hydroxylated monoclinic HfO2(-111) surface (2.3 terminal OH/nm², 2.3 bridging OH/nm²), F atom (bonded to Hf of the surface; accepting an H bond from O) of reacted SiMe3F (split into C3H9Si (on O) and F (on Hf)), adsorption density 0.76 nm⁻² by r2SCAN on r2SCAN+rVV10 geometries (remark: other products may be lower) -> ground-state partial charge on F from Bader analysis -0.75 e, atoms-in-molecules (AIM) charge on F with the core vacancy present and its charge counted 0.00 e, Bader electrons gained by the adsorbate upon core-hole creation (overestimates the charge transfer) 0.20